Calculated properties

With B3LYP-D4/C-PCM with no outer waters, we obtain for aqueous [MnCl4]²⁻ (tetrahedral, sextet) a bond distance R(Mn–Cl) of 2.403 angstrom.